Calculated properties

With r2SCAN+rVV10, we obtain for the reaction Ru(tmm)(CO)3 → C7H5O3Ru* + H* (by C-H scission; Ru(tmm)(CO)3 = tricarbonyl(trimethylenemethane)ruthenium) at a full inhibitor layer of pivalic acid (bound by tBuCOOH → C5H9O2* + ½ H2; 3.8 per nm²) on bare Ru(0001) (1.57 nm² cell) (remark: not checked against measurements; the inhibitors move aside, over an unknown barrier; the top may be a constrained point on the way into the layer) an ETS relative to the separated reactants of 1.00 eV and an increase in TS energy caused by the inhibitor, relative to the uninhibited surface, each at its best site of 4.63 eV.